vdW-DF2 run on Ca4Ir (space group Pm-3m), point defect Fe_Ir, substitution level 1/8 (remark: doubtful: it includes the strain energy of another functional's geometry) finished: ΔE_sub = 2.52 eV
HSE06+D3(BJ) run on CdI2-type SiS2 (space group P-3m1), Au substituting for Si, 1 in 9 finished: ΔE_sub = 3.62 eV
r2SCAN+SOC run on D019 WIr3, point defect Pt_Ir, substitution level 1/18 (remark: doubtful: it includes the strain energy of another functional's geometry) finished: ΔE_sub = 0.45 eV
vdW-DF-cx run on Ti4BN2 (space group Cmcm), As substituting for N, 1 in 12 (remark: doubtful: it includes the strain energy of another functional's geometry) finished: ΔE_sub = 5.93 eV
GGA-PBEsol run on TiIr3O8 (space group R-3), point defect F_O (next to 3 Ir), substitution level 1/16 finished: ΔE_sub = 0.54 eV
LDA run on LaCo3CuC (space group P6/mmm), point defect B_C, substitution level 1/6 (remark: doubtful: it includes the strain energy of another functional's geometry) finished: ΔE_sub = -0.36 eV
MACE-MPA-0 (machine-learned potential) run on BeZn3Se4 (space group I-42m), point defect B_Be, substitution level 1/4 finished: ΔE_sub = 2.66 eV
r²SCAN run on Y2RuNi3P4 (space group P-4m2), point defect As_P (site 2 of 3), substitution level 1/16 finished: ΔE_sub = 0.66 eV
r²SCAN run on MgSnZn2O4 (space group Cm), point defect Au_Zn (site 2 of 2), substitution level 1/8 (remark: doubtful: it includes the strain energy of another functional's geometry) finished: ΔE_sub = 2.32 eV
PET-OMAD-S (machine-learned potential) run on 1T-TaS2 (space group P-3m1), Hf substituting for Ta, 1 in 9 (remark: doubtful: it includes the strain energy of another functional's geometry) finished: ΔE_sub = -1.25 eV
HSE06 run on rock-salt SnTe (space group Fm-3m), S substituting for Te, 1 in 16 (remark: doubtful: the cells may differ in a second way, such as a distortion that only some of them made, so their differences needn't come from the stated change) finished: ΔE_sub = -0.07 eV
MACE-MPA-0 (machine-learned potential) run on AgNi2VS4 (space group P-42m), point defect Cd_V, substitution level 1/4 finished: ΔE_sub = 3.64 eV
HSE06 run on lutetium oxyorthosilicate (space group P2_1/c), point defect Na_Lu (site 2 of 2), substitution level 1/8 finished: ΔE_sub = 9.81 eV
r2SCAN-L run on TaSnSSe3 (space group P3m1), Bi substituting for S, 1 in 4 (remark: doubtful: it includes the strain energy of another functional's geometry) finished: ΔE_sub = 2.27 eV
PET-OMat-S (machine-learned potential) run on RuBi2O6 (space group C2/m), point defect Se_Bi (8-fold site), substitution level 1/8 finished: ΔE_sub = 1.74 eV
r2SCAN+D3(BJ) run on sudovikovite (platinum diselenide), point defect Lu_Pt, substitution level 1/9 finished: ΔE_sub = -2.53 eV
HSE06 run on L21 TiCu2Al, point defect Sb_Al, substitution level 1/8 finished: ΔE_sub = 1.30 eV
GGA-PBEsol run on Ba2HfNbO6 (space group I4/mmm), point defect F_O, substitution level 1/18 finished: ΔE_sub = 0.94 eV
MACE-MPA-0 (machine-learned potential) run on lanthanum tantalate (space group Cmc2_1), point defect Ba_La, substitution level 1/4 finished: ΔE_sub = 2.80 eV
HSE06 run on Sr2Au3Al6 (space group P31m), point defect La_Sr, substitution level 1/6 finished: ΔE_sub = -0.86 eV
MACE-MPA-0 (machine-learned potential) run on ZrPd2Sb (space group P6_3/mmc), point defect Ge_Sb, substitution level 1/8 finished: ΔE_sub = 0.03 eV
HSE06 run on MgCd5S4Te2 (space group P3m1), point defect Br_Te (next to 4 Cd), substitution level 1/8 finished: ΔE_sub = 0.25 eV
MACE-MPA-0 (machine-learned potential) run on PtAuAgZn (space group P4mm), point defect Ni_Pt, substitution level 1/8 finished: ΔE_sub = 0.69 eV
MS1 run on ScIn7N8 (space group C2/m), point defect As_N (site 1 of 4), substitution level 1/16 (remark: doubtful: it includes the strain energy of another functional's geometry) finished: ΔE_sub = 2.85 eV
HSE06 run on AgCu2PS4 (space group Pmn21), Ni substituting for Ag, 1 in 4 (remark: doubtful: it includes the strain energy of another functional's geometry) finished: ΔE_sub = -0.30 eV
r²SCAN run on hexagonal Mn3Ge (space group P63/mmc), Pt substituting for Ge, 1 in 6 finished: ΔE_sub = -0.15 eV
GGA-PBEsol run on PtBi2Se (space group R-3m), point defect Te_Se, substitution level 1/7 finished: ΔE_sub = 0.33 eV
optB88-vdW run on NaBC (space group P6_3/mmc), point defect Ge_B, substitution level 1/18 (remark: doubtful: it includes the strain energy of another functional's geometry) finished: ΔE_sub = 3.56 eV
r²SCAN run on HfPtSi (space group Pnma), point defect Fe_Si, substitution level 1/8 finished: ΔE_sub = 2.43 eV
r2SCAN+SOC run on TaNb5C6 (space group P-3m1), point defect P_C (site 3 of 3), substitution level 1/24 (remark: doubtful: it includes the strain energy of another functional's geometry) finished: ΔE_sub = 1.33 eV
MACE-MPA-0 (machine-learned potential) run on TaWGe (space group P31m), Zr substituting for Ta, 1 in 9 finished: ΔE_sub = -0.88 eV
r2SCAN+rVV10 run on RhCoNi4Al6 (space group Pmm2), point defect Au_Ni (site 4 of 4), substitution level 1/8 (remark: doubtful: it includes the strain energy of another functional's geometry) finished: ΔE_sub = 1.14 eV